## BaIr₂Sn₂ intermetallic in P4/nmm, tetragonal
DFT (r2SCAN) results
ρλ product along the least favorable axis: 71.5 ×10⁻¹⁶ Ω m²